TiSi2 (111) [Fddd] deposited on trigonal Ti6O (10-10), lattice match 2
functional: r2SCAN+rVV10
interface separation energy: 4.10 J/m^2
shortest film–substrate distance: 2.45 Å
contact potential difference: 1.35 eV

R3m CsGeI3(11-20) on I-42d CuInS2(101)
functional: r2SCAN+rVV10
interface separation energy: 0.339 J/m^2
shortest film–substrate distance: 2.90 Å
interface dipole (ID): -0.810 eV

hexagonal MoSe2 (0001) deposited on rhombohedral MgAl2Se4 (0001)
functional: r2SCAN+rVV10
interface separation energy: 0.243 J/m^2
shortest film–substrate distance: 3.67 Å
interface dipole (ID): 0.0954 eV

cubic LaPd3 (111) deposited on hexagonal MoSe2 (0001)
functional: r2SCAN+rVV10
remark: this method failed a lab check: work of separation
interface separation energy: 1.04 J/m^2

hexagonal Co (0001) deposited on trigonal Mg3Sb2 (10-11)
functional: r2SCAN+rVV10
remark: this method failed a lab check: work of separation
interface separation energy: 1.62 J/m^2

Pb (001) in contact with ZrC (001)
functional: r2SCAN+rVV10
work of interfacial separation per unit area: 1.10 J/m^2
adhesion work (no more than twice the surface energy of the metal): 0.933 J/m^2
contact angle θ: 0 deg
interface spacing: 2.44 Å

tetragonal CsAgO (100) deposited on orthorhombic LaYO3 (110)
functional: r2SCAN+rVV10
interface separation energy: 1.03 J/m^2
shortest film–substrate distance: 2.20 Å
interface dipole (ID): -0.902 eV

Pm-3n Nb3Au(110) on F-43m AlSb(110)
functional: r2SCAN+rVV10
remark: this method failed a lab check: work of separation
interface separation energy: 2.72 J/m^2

tetragonal MoSi2 (001) deposited on triclinic HfZrO4 (001) [baddeleyite (001)], lattice match 2
functional: r2SCAN+rVV10
remark: this method failed a lab check: work of separation
interface separation energy: 1.59 J/m^2

trigonal CaZn2As2 (0001) deposited on cubic InP (111)B
functional: r2SCAN+rVV10
interface separation energy: 1.23 J/m^2
shortest film–substrate distance: 2.29 Å
interface dipole (ID): -0.259 eV

cubic Ba2MgWO6 (110) deposited on tetragonal CuGaS2 (101)
functional: r2SCAN+rVV10
interface separation energy: 0.519 J/m^2
shortest film–substrate distance: 1.64 Å
interface dipole (ID): -2.02 eV

orthorhombic CaSnO3 (010) deposited on tetragonal BaTiO3 (100)
functional: r2SCAN+rVV10
interface separation energy: 2.84 J/m^2
shortest film–substrate distance: 1.92 Å
interface dipole (ID): -1.91 eV

cubic NiMnSb (111) deposited on cubic Fe (111)
functional: r2SCAN+rVV10
interface separation energy: 4.86 J/m^2
shortest film–substrate distance: 2.52 Å
contact potential difference: 0.280 eV

Fmmm Cs2P3(001) on P21/c TaON(111)
functional: r2SCAN+rVV10
interface separation energy: 0.355 J/m^2
shortest film–substrate distance: 3.01 Å
interface dipole (ID): -3.04 eV

D0a Cu3Al (100) deposited on rutile-type CoF2 (100)
functional: r2SCAN+rVV10
remark: this method failed a lab check: work of separation
interface separation energy: 1.10 J/m^2

t-HfO2 (001) deposited on rhombohedral IrF3 (10-14)
functional: r2SCAN+rVV10
interface separation energy: 2.50 J/m^2
shortest film–substrate distance: 2.00 Å
interface dipole (ID): -0.838 eV

high-temperature BaSiO3 (001) deposited on trigonal HfS2 (0001)
functional: r2SCAN+rVV10
interface separation energy: 0.294 J/m^2
shortest film–substrate distance: 3.00 Å
interface dipole (ID): -0.307 eV

body-centered tetragonal Pa (110) deposited on orthorhombic LaBO3 (011)
functional: r2SCAN+rVV10
remark: this method failed a lab check: work of separation
interface separation energy: 0.911 J/m^2

tetragonal Ba2ZnN2 (001) deposited on hexagonal MoSe2 (0001), lattice match 2
functional: r2SCAN+rVV10
interface separation energy: 0.650 J/m^2
shortest film–substrate distance: 3.43 Å
interface dipole (ID): -2.73 eV

B35 CoSn (10-10) deposited on face-centered cubic Au (100), lattice match 4
functional: r2SCAN+rVV10
interface separation energy: 2.63 J/m^2
shortest film–substrate distance: 2.47 Å
contact potential difference: -0.883 eV

β-DyH2 (111) deposited on orthorhombic VB (010), lattice match 2
functional: r2SCAN+rVV10
interface separation energy: 2.95 J/m^2
shortest film–substrate distance: 1.77 Å
contact potential difference: -0.926 eV

hexagonal AlB2 (0001) deposited on trigonal HfTe2 (0001)
functional: r2SCAN+rVV10
interface separation energy: 0.406 J/m^2
shortest film–substrate distance: 3.39 Å
contact potential difference: 1.21 eV

hexagonal Mg (0001) deposited on cubic Mo3Ge (100)
functional: r2SCAN+rVV10
interface separation energy: 2.41 J/m^2
shortest film–substrate distance: 2.64 Å
contact potential difference: -0.272 eV

body-centered cubic Li (110) deposited on cubic Ca3BiN (110)
functional: r2SCAN+rVV10
remark: this method failed a lab check: work of separation
interface separation energy: 1.14 J/m^2

trigonal HfS2 (0001) deposited on rhombohedral TlSbTe2 (11-20)
functional: r2SCAN+rVV10
interface separation energy: 0.293 J/m^2
shortest film–substrate distance: 3.13 Å
interface dipole (ID): 0.772 eV

P42/n Hf3Ge(100) on Cm AlGa3N4(010) [wurtzite (11-20)]
functional: r2SCAN+rVV10
remark: this method failed a lab check: work of separation
interface separation energy: 3.48 J/m^2

B1 NdSb (100) deposited on Cu3Au-type NbIr3 (100)
functional: r2SCAN+rVV10
interface separation energy: 2.90 J/m^2
shortest film–substrate distance: 2.73 Å
contact potential difference: -1.05 eV

hexagonal YCu5 (10-10) deposited on tetragonal ZrAl3 (001)
functional: r2SCAN+rVV10
interface separation energy: 3.17 J/m^2
shortest film–substrate distance: 2.26 Å
contact potential difference: 0.122 eV

P63/mmc Re(0001) on P-3m1 Sm2O2Se(01-11)
functional: r2SCAN+rVV10
remark: this method failed a lab check: work of separation
interface separation energy: 1.54 J/m^2

body-centered cubic Na (110) deposited on tetragonal MoO2 (100), lattice match 2
functional: r2SCAN+rVV10
interface separation energy: 1.49 J/m^2
shortest film–substrate distance: 2.19 Å
contact potential difference: -3.30 eV

Zn (0001) in contact with SrHfO3 (001)
functional: r2SCAN+rVV10
remark: this method failed a lab check: a work of adhesion's change between two substrates
work of interfacial separation per unit area: 0.850 J/m^2
adhesion work (no more than twice the surface energy of the metal): 0.851 J/m^2
contact angle θ: 61.7 deg

rhombohedral MnTiO3 (0001) deposited on trigonal BaMg2Bi2 (0001)
functional: r2SCAN+rVV10
interface separation energy: 1.70 J/m^2
shortest film–substrate distance: 2.26 Å
interface dipole (ID): -2.26 eV